{"formula": "NASICON-type magnesium titanium phosphate", "case": "valence-band holes", "xc": "HSE06+SOC", "Seebeck coefficient at 600 K and a carrier concentration of 1e+18 cm⁻³ [μV K⁻¹]": 682, "Seebeck coefficient at 600 K and a carrier concentration of 1e+19 cm⁻³ [μV K⁻¹]": 484, "Seebeck coefficient at 600 K and a carrier concentration of 1e+20 cm⁻³ [μV K⁻¹]": 286, "Seebeck coefficient at 600 K and a carrier concentration of 1e+21 cm⁻³ [μV K⁻¹]": 94}